First-principles data

## amorphous oxide of In and Ga in the atomic ratio 2:1, In atom (bonded to 5 O; 3.83 Å from the defect) at an O vacancy (charge +2; the missing O was bonded to 2 In and 1 Ga; nearest metals Ga at 2.1 Å, In at 2.3 Å, In at 2.4 Å, In at 3.4 Å and In at 3.6 Å)
DFT (r2SCAN) results
remark: not checked against measurements; a learned potential made the glass; without the cell's charged background, about 0.2 eV higher per unit of positive charge; with the core hole its sign may differ
initial-state indium 1s core-electron binding energy minus its mean value in the film without defects: -0.38 eV
In 1s binding energy shift in the initial-state approximation, relative to the same atom without the defect: -0.01 eV

## gaseous SiCl2(NiPr2), name: dichloro(diisopropylamido)silicon
G0W0@ωB97X-D3(BJ)//ωB97X-D3(BJ) results
remark: not checked against measurements
EB of occupied level 25 (numbered from the HOMO, degenerate levels grouped): 23.7 eV
EB of occupied level 26 (numbered from the HOMO, degenerate levels grouped): 24.9 eV
EB of occupied level 27 (numbered from the HOMO, degenerate levels grouped): 25.1 eV
EB of occupied level 28 (numbered from the HOMO, degenerate levels grouped): 25.4 eV
EB of occupied level 29 (numbered from the HOMO, degenerate levels grouped): 28.2 eV

## the gas-phase ion-pair formation e⁻ + Pt(CO)3(PH3) → Pt(CO)2(PH3)⁻ + CO⁺ + e⁻
CCSD(T)//ωB97X-D3(BJ) results
remark: not checked against measurements
thermochemical threshold at 0 K: 13.92 eV

## amorphous In-Ga-Zn oxide (In:Ga:Zn = 3:1:2), hydroxyl's O at interstitial H (charge +1)
LAK with a full core hole on r2SCAN geometries results
remark: such values missed their lab check; a learned potential made the glass; some sites aren't minima in HSE06; some sites include a lasting rearrangement of the glass
1σ scatter of the O K-edge XAS center-of-gravity shift over 29 sites: 0.24 eV
O K-edge XANES centre-of-gravity shift relative to the defect-free host at the same atom, averaged over the 3 sites coordinated by 2 In: 1.05 eV
O K-edge absorption centroid shift relative to the same atom without the defect, averaged over the 9 sites coordinated by 2 In and 1 Zn: 0.95 eV
O K-edge XANES centre-of-gravity shift relative to the defect-free host at the same atom, averaged over the 6 sites coordinated by 3 In: 0.98 eV

## amorphous In-Zn oxide (In:Zn = 1:5), Zn atom (bonded to 4 O; to 5 O without the defect; 3.77 Å from the defect) at interstitial H (charge -1; as a hydroxyl; nearest metals Zn at 2.2 Å, Zn at 2.3 Å, Zn at 2.4 Å, Zn at 2.4 Å and Zn at 2.5 Å)
DFT (r2SCAN) results
remark: not checked against measurements; a learned potential made the glass; metals trap two of the electrons, and in HSE06 such forms are almost never as stable as charge +1; includes a lasting rearrangement of the glass; without the cell's charged background, about 0.2 eV higher per unit of positive charge; with the core hole its sign may differ
initial-state zinc 1s core-electron binding energy minus its mean value in the film without defects: -0.19 eV
Zn 1s binding energy shift in the initial-state approximation, relative to the same atom without the defect: -0.17 eV

## BAs (F-43m) with O on 6.25% of the As sites (2.3×10²¹ cm⁻³), periodic array of neutral dopants, at the undoped r2SCAN lattice, site symmetry mm2, no spin-orbit coupling
TASK on r2SCAN geometries results
remark: not checked against measurements
total spin moment per impurity: 1 μ_B
local magnetic moment of O: 0.02 μ_B
local magnetic moment on the neighbors of O: 0.45 μ_B

## cubic Y2O3 (Ia-3), F on O's site next to Ge on Y's site, charge 0, on the Y site with 6 O at 2.28 Å
DFT (r2SCAN) results
remark: such values missed their lab check
oxygen 1s initial-state chemical shift in binding energy, referenced to the perfect lattice and averaged over the 2 atoms in the lower-valued of 2 distinct sets lying 2.7 Å from the centre of the defect: -0.53 eV
initial-state ΔEB(O 1s) w.r.t. perfect crystal (avg. of 2 atoms at r = 2.7 Å from defect center, higher-valued of 2 site types at this r): 0.41 eV
initial-state O 1s core-level binding-energy shift relative to the perfect crystal (single atom 3.4 Å from the defect center, lower value of the 2 inequivalent sites at that distance): 0.10 eV
initial-state ΔEB(O 1s) w.r.t. perfect crystal (one atom at r = 3.4 Å from defect center, higher-valued of 2 site types at this r): 0.62 eV
defect-induced change in the 1s binding energy of one oxygen atom 3.5 Å from the center of the defect (initial-state model, relative to the perfect crystal): -0.05 eV
initial-state O 1s core-level binding-energy shift relative to the perfect crystal (single atom 3.7 Å from the defect center, lower value of the 2 inequivalent sites at that distance): -0.09 eV

## an extra Y atom in porous organosilicate glass (SiCOH) with two methyl groups to three Si, charge 0, mean over cells' lowest sites
HSE06 on r2SCAN geometries results
remark: not checked against measurements; the glass is a bond-switching model
solution energy relative to an isolated Y atom: -3.20 eV

## hydroxylated MgO(111), with 13.1 bridging OH per nm², recoil ejection of OH from the surface, COM kick to OH along the outward normal, E_recoil = 6.9 eV, 3 O-Mg bonds to slab, group's O at depth 0.96 Å from topmost atom, A_cell = 0.91 nm², T = 0 K, one run
r2SCAN molecular dynamics results
remark: the fragment may still share charge with the slab where its flight was stopped
net rise of the OH over the first 6.21 fs: 0.54 Å
net rise of the OH over the first 13.02 fs: 1.07 Å
net rise of the OH over the first 19.26 fs: 1.51 Å
net rise of the OH over the first 27.44 fs: 2.04 Å
net rise of the OH over the first 36.31 fs: 2.57 Å
net rise of the OH over the first 45.31 fs: 3.06 Å

## bare (0001)-oriented cobalt surface, ordered monolayer of the phosphonic acid C12H11O3P (R-PO(OH)2 → RPO3H* + ½ H2, R = biphenyl-4-yl), surface density 3.17 molecules per nm², 1 in each cell
optB88-vdW on rev-vdW-DF2 geometries results
remark: not checked against measurements; uncertain by about 0.2 μB
change in spin moment of the ferromagnetic slab upon adsorption: 0.1 μB per molecule

## monoclinic HfO2 (P21/c), Nb on Hf's site next to a vacancy of O, charge -3, spin 1, on the O site with 3 Hf at a mean 2.08 Å, about C1 symmetry, nucleus: O with 3 Hf at 2.04 to 2.24 Å and 1 Nb at 2.23 Å, 2.23 Å from the atom with the most spin
hybrid DFT (HSE06) results
remark: the ground state is unsure
¹⁷O HFC principal value Aii (lowest in magnitude): 0.02 MHz
¹⁷O HFC principal value Aii (second largest in magnitude): 4.43 MHz
principal component of A(¹⁷O) with the largest absolute value: -5.29 MHz
core-polarisation term of the isotropic ¹⁷O HFCC: 1.57 MHz

## gas-phase reaction IrClF5 + HCl → IrCl2F4 + HF
transition-state theory with Eckart tunneling on CCSD(T)//ωB97X-D3(BJ) results
remark: the same calculation in ωB97M-V missed its lab check on rates; one step's saddle wasn't found in DFT; strong spin-orbit coupling is left out; its basis overbinds saddles with such heavy atoms, so the barrier is probably too low
base-10 logarithm of the limiting high-pressure rate constant k∞ in cm³ molecule⁻¹ s⁻¹ at 100 °C: -21.3
base-10 logarithm of the limiting high-pressure rate constant k∞ in cm³ molecule⁻¹ s⁻¹ at 200 °C: -19.3
base-10 logarithm of the limiting high-pressure rate constant k∞ in cm³ molecule⁻¹ s⁻¹ at 300 °C: -18.0
base-10 logarithm of the limiting high-pressure rate constant k∞ in cm³ molecule⁻¹ s⁻¹ at 400 °C: -17.1

## wurtzite GaN (P63mc), In on Ga's site next to a vacancy of Ga, net spin 1 μB at charge -2 and 0 μB at charge -3
HSE06 + one-dimensional multiphonon theory results
remark: such values missed their lab check badly, and real capture can be far faster
σn(T = 300 K) for direct multiphonon capture of an electron at a defect of charge -2: 7.2e-20 cm²
σn(T = 150 K) for direct multiphonon capture of an electron at a defect of charge -2: 7.8e-21 cm²
σn(T = 450 K) for direct multiphonon capture of an electron at a defect of charge -2: 2.1e-19 cm²
electron trapping coefficient at room temperature via direct multiphonon emission, trap charge state -2 prior to capture: 1.9e-12 cm³/s
activation energy of the electron capture cross-section near 300 K, charge state -2: 0.07 eV

## bare tetragonal SrTiO3(001), SrO-ended, ordered monolayer of the thiol C6H6S (R-SH → RS* + H*, R = phenyl, H* on a surface anion)
rev-vdW-DF2 results
remark: not checked against measurements; a small difference, which magnifies errors
reaction energy ΔEr per molecule inserted into the monolayer (from 2.20 to 3.30 molecules/nm², negative if downhill): -0.9 eV

## WH(CH3)5 + SiH4 → WH2(CH3)4 + SiH3CH3 (gas-phase ligand exchange)
ωB97X-D3(BJ) results
W-H bond length in the first product (bond formed by the reaction): 1.68 Å
W–H Mayer bond order in the first product (new bond): 0.92
Hirshfeld charge of W in the first product: 0.54 e
r(Si–C) for the bond formed in the second product: 1.87 Å
Si-C Mayer BO (bond formed, product 2): 1.10
Hirshfeld charge of the silicon atom in the second product: 0.31 e

## monoclinic ZrO2 (#14), substitutional nickel impurity at the zirconium site, charge +1, spin 1/2, about C1 symmetry, nucleus: Zr with 7 O at 2.04 to 2.42 Å, 2.42 Å from the atom with the most spin
r2SCAN on HSE06 geometries results
remark: hardly checked against measurements for such a metal; a lower, rearranged state exists; the isotropic part lacks core polarization; in a test radical the isotropic part was over 25% off the all-electron value
axial hyperfine parameter b of ⁹¹Zr (defined by A∥ = a + 2b): 0.32 MHz

## ZrC (#225), dissolved Au, rich limits from the elemental reference phases or the onset of spontaneous vacancy formation, neglecting secondary compound phases
optB86b-vdW on r2SCAN geometries results
remark: the same calculation in r2SCAN missed its lab check; this route is in doubt
equilibrium Ea for Zr-vacancy-assisted diffusion from the ground-state site, Zr-rich: 13.26 eV
equilibrium activation energy Q for diffusion via Zr vacancies in the C-rich limit, measured from its lowest-energy site: 9.70 eV

## amorphous In-Ga-Zn oxide (In:Ga:Zn = 2:3:1), Ga atom (bonded to 4 O; 2.56 Å from the defect) at interstitial H (charge +1; as a hydroxyl; nearest metals Zn at 2.5 Å, Ga at 2.6 Å, In at 2.6 Å, In at 2.7 Å and In at 2.7 Å)
DFT (r2SCAN) results
remark: not checked against measurements; a learned potential made the glass; without the cell's charged background, about 0.2 eV higher per unit of positive charge; with the core hole its sign may differ
initial-state gallium 1s core-electron binding energy minus its mean value in the film without defects: -0.52 eV
Ga 1s binding energy shift in the initial-state approximation, relative to the same atom without the defect: 0.15 eV

## β-Si3N4(0001) surface with 6.0 NH2/nm² and 6.0 NH/nm², reaction N-H* + SiMe2(OMe)2 → N-SiMe2(OMe)* + MeOH (first ligand exchange), A_cell = 1.50 nm²
HSE06-D3(BJ)//r2SCAN+rVV10 results
theoretical band gap of the thin slab before the reaction step (surface states included): 4.14 eV
position of the slab's highest filled level on the vacuum scale prior to the reaction step: -4.87 eV
vacuum-referenced LUMO level of the slab prior to the reaction: -0.73 eV
theoretical energy gap of the thin slab including surface states at the reaction's saddle point: 4.36 eV
theoretical thin-slab band gap with surface states for the product surface after any gaseous product has desorbed: 4.13 eV
post-reaction HOMO level of the slab relative to E_vac (any gaseous by-product removed): -4.82 eV

## CdTe (F-43m) with Br on 1.56% of the Te sites (2.3×10²⁰ cm⁻³), periodic array of neutral dopants, at the undoped r2SCAN+rVV10 lattice, no spin-orbit coupling
LAK on r2SCAN geometries results
remark: not checked against measurements
doped-to-undoped band velocity ratio at the Fermi surface, corrected for supercell band folding: 0.96
band-unfolding weight on the Fermi surface: 84 %
fraction of the band's weight on bromine at the Fermi surface: 1.8 %
contribution of the replaced host atom to the band at the Fermi surface before doping: 0.9 %

## Sr-doped monoclinic ZrO2 (P21/c) with 3.12% of cation sites doped, charge-compensating O vacancies on 1.56% of O sites and uncompensated O vacancies on a further 3.12%, relaxed lattice parameters and positions (zero stress), one Zr31SrO61 SQS, no configurational averaging
hybrid DFT (HSE06) results
remark: not checked against measurements
smallest pseudocubic lattice constant: 5.153 Å
intermediate axis length of the pseudocubic unit cell: 5.207 Å
longest pseudocubic lattice parameter: 5.320 Å

## chromium adatom on titanium (0001)
DFT (PBEsol) results
remark: the program warned about an electronic state
minimum adatom–Ti distance in the ground-state adsorption geometry: 2.46 Å
Δz from the clean surface's topmost atom, at the most stable binding site: 1.79 Å
adatom local spin magnetic moment, magnitude, by Hirshfeld analysis at the energetically most favorable site: 3.34 μ_B

## transition state in the aqueous cleavage of the Ge-H bond of GeH3-H by water (helped by H3PO4), 3 further explicit waters, etchant at 1 mol/L, direct path with no adduct; at this point: Ge-O forms, Ge-H breaks and 2 H transfers
ωB97M-V/SMD//B3LYP-D4 results
Wiberg bond order between the central Ge and the leaving H: 0.32
IAO net charge q(Ge) of the central atom: 0.68 e
IAO charge on the leaving H: -0.11 e
forming-bond Ge–O Wiberg index: 0.29

## phosphorus adatom on nickel (100)
r2SCAN+rVV10 results
remark: not checked against measurements
ΔE_ads from the free atom (negative = exothermic): -5.933 eV